{"compound": "NH2/H-terminated AlN(10-10) (one NH2 on each top-layer Al, one H on each top-layer N)", "system": "Cl atom (bonded to Zr; one of 4 alike) of intact adsorbed ZrCl4, adsorbed at an areal density of 1.08/nm²", "method": "r²SCAN ΔSCF on r²SCAN+rVV10 geometries", "remark": "its lab check passed, but had no case like this", "Cl 2p3/2 core-level binding energy (CLBE, from the surface's pre-adsorption vacuum level, aligned to one measured peak) [eV]": 202.49}
{"compound": "surface dissociation step SiFI3* + * → SiI3* + F* on Co/Si-terminated CoSi2(110)", "method": "rev-vdW-DF2", "remark": "not checked against measurements", "reaction energy relative to isolated adsorbed species, without coadsorbate interactions [eV]": -0.89}
{"compound": "clean (100) surface of germanium with p(2×2) ordering of buckled dimers", "system": "surface Ge atom (bonded to 3 Ge, and to O of the adsorbate; 0.6 Å below the adsorbate-free surface's top heavy atom) beside intact adsorbed hexafluoroacetylacetone (enol), adsorbed at an areal density of 0.78/nm²", "method": "r²SCAN ΔSCF on r²SCAN+rVV10 geometries", "remark": "its lab check passed, but had no case like this; a 3p hole stands in for the 3d one", "Ge 3d5/2 core-level binding energy (CLBE, from the surface's pre-adsorption vacuum level, aligned to one measured peak) [eV]": 34.48, "ΔBE(Ge 3d5/2) vs. the substrate peak [eV]": 0.68, "Ge 3d5/2 initial-state shift vs. the substrate line [eV]": 0.46, "core-hole screening contribution to the Ge 3d5/2 BE shift relative to the substrate signal [eV]": 0.22}
{"compound": "Be", "space_group": "P63/mmc", "system": "in tension along [0001], other stresses relaxed", "method": "r2SCAN meta-GGA", "transverse strain along [2-1-10] at 1% tensile strain [%]": 0.0, "transverse strain along [2-1-10] at 2.5% tensile strain [%]": 0.0, "transverse strain along [2-1-10] at 5% tensile strain [%]": 0.0, "transverse strain along [2-1-10] at 7.5% tensile strain [%]": -0.3, "transverse strain along [2-1-10] at 10% tensile strain [%]": -0.5, "transverse strain along [2-1-10] at 12.5% tensile strain [%]": -0.9}
{"compound": "hydroxylated α-Al2O3(1-102), with 4.1 terminal OH and 4.1 bridging OH per nm², after adsorbing 0.8 HF per nm²", "system": "in-plane supercell area: 1.22 nm2", "method": "r²SCAN+rVV10", "remark": "the starting surface has a lower form", "number of back bonds broken in the simulation cell": 0}
{"compound": "monoclinic HfO2(001) on amorphous SiO2", "system": "O atom (bonded to 2 Si at 1.67 to 1.71 Å and 1 Hf at 2.79 Å; 5.0 Å from the defect's centre; 1.1 Å into the amorphous SiO2 from the interface) at an O vacancy (charge +2; 2.5 Å into the monoclinic HfO2 from the interface) in a stack", "method": "HSE06 hybrid DFT", "remark": "one small model of the interface", "ground-state O partial charge from intrinsic atomic orbitals [e]": -0.92}
{"compound": "gaseous WI6", "system": "name: tungsten hexaiodide", "method": "CCSD(T)//ωB97X-D3(BJ)", "remark": "not checked against measurements; the neutral has a lower form; probably a little low, as the bonds to iodine come out too short", "vertical electron affinity [eV]": 3.94}
{"compound": "one-electron aqueous reduction converting [WOCl(OH)3(H2O)]⁻ into [WCl(OH)5]²⁻", "method": "PBE0-D3(BJ)/SMD//B3LYP-D4 with 12 explicit outer waters", "remark": "the method's mean absolute error on like measurements is 0.19 V", "E⁰ vs. standard hydrogen electrode [V]": -1.32}
{"compound": "adsorbate-free rutile-type TiO2(110)", "system": "ordered monolayer of the alcohol C12H26O (R-OH → RO* + H*, R = dodecyl, H* on a surface anion), grafting density 3.49 molecules/nm², 2 per simulation cell", "method": "rev-vdW-DF2", "remark": "this kind of calculation missed its lab check; sensitive to the slab's thickness; such tilts were far too large; protons moved, so the layer isn't quite the equation's product", "average tail tilt angle from the surface normal [°]": 54}
{"compound": "bare Ru(0001)", "system": "band of the skeletal bend at CH bonded to two C and Ru (mixed with the Ru-C stretch of CH bonded to two C and Ru; the lower in wavenumber of 2 such; one mode per cell) at the reacting site after the step C5H5* → C5H4* + H* (earlier: Cp is adsorbed alone), 1.0 nm² cell", "method": "rev-vdW-DF2", "remark": "such values missed their lab check in r2SCAN+rVV10; the product may have lower forms", "harmonic frequency [cm-1]": 606}
{"compound": "Ir", "space_group": "Fm-3m", "system": "cleavage through a sheet of Y on Ir sites in the (111) plane, 3.91 Y per nm² or 1 per 4 primitive cells of the plane, neutral cell, cut between atomic planes 2.22 Å apart", "method": "r2SCAN meta-GGA", "decohesion energy without relaxation at a separation of 0.25 Å beyond the equilibrium interplanar spacing [J/m2]": 0.465, "decohesion energy without relaxation at a separation of 0.45 Å beyond the equilibrium interplanar spacing [J/m2]": 1.158, "decohesion energy without relaxation at a separation of 0.65 Å beyond the equilibrium interplanar spacing [J/m2]": 1.873, "decohesion energy without relaxation at a separation of 0.9 Å beyond the equilibrium interplanar spacing [J/m2]": 2.654, "decohesion energy without relaxation at a separation of 1.4 Å beyond the equilibrium interplanar spacing [J/m2]": 3.705, "decohesion energy without relaxation at a separation of 2.2 Å beyond the equilibrium interplanar spacing [J/m2]": 4.414}
{"compound": "HfZrO4", "space_group": "P21", "system": "interstitial Ag, an ordered alloy", "method": "DD-RSH-CAM", "remark": "a lower state may be missing; the carriers may be the host's own; less sure for a partly filled d or f shell; this method missed its lab check", "(3+/2+) triple donor level above the valence band [eV]": 1.26, "(3+/2+) triple donor level below the conduction band [eV]": 5.47, "(2+/+) double donor level above the valence band [eV]": 1.85, "(2+/+) double donor level below the conduction band [eV]": 4.87, "(+/-) transition level above the valence band [eV]": 5.08, "(+/-) transition level below the conduction band [eV]": 1.64}
{"compound": "reaction Pt(CH3)3(Cp)* → Pt(CH3)2(Cp)* + CH3* on Si-terminated PtSi(011) (axes b < a < c) precovered with 3.8 CH3 per nm²", "system": "periodic surface cell of 1.58 square nanometres", "method": "rev-vdW-DF2", "remark": "this method missed its lab check on clean surfaces' barriers; the saddle is mainly another motion than the bond's breaking; it binds differently on the clean surface", "change in transition-state energy from the clean surface, with both energies relative to the gas [eV]": -0.31}
{"compound": "Al3Sc", "space_group": "Pm-3m", "system": "L12 structure, in shear on (110) along [001], other stresses relaxed", "method": "r2SCAN meta-GGA", "remark": "past the first instability in r2SCAN", "d_min(Al–Al) at peak stress (neighbor pairs of the unstrained lattice) [Å]": 2.68, "longest Al–Al bond length at peak stress (bonds as defined in the unstrained crystal) [Å]": 3.39, "minimum Al–Sc distance at maximum stress among atoms that are neighbors in the unstrained crystal [Å]": 2.68, "d_max(Al–Sc) at peak stress over pairs that are neighbors at zero strain [Å]": 3.39}
{"compound": "silicon-rich hydrogenated amorphous silicon nitride (SiN:H) with 13% H (modelled as Si52N56H16)", "system": "one Ar atom", "method": "r²SCAN on r²SCAN+rVV10 geometries", "remark": "not checked against measurements; the glass is a bond-switching model", "E(host + gas) − E(host) − E(free gas) at the most stable site (median of 5 cells) [eV]": 0.25}
{"compound": "Cu2Al3", "space_group": "P-3m1", "system": "free-standing 0.56 nm diameter [2-1-10] nanowire, 7 atoms per repeat, as Al4Cu3", "method": "r2SCAN meta-GGA", "remark": "this method missed its lab check on elements' work functions", "workfunction ϕ [eV]": 4.28}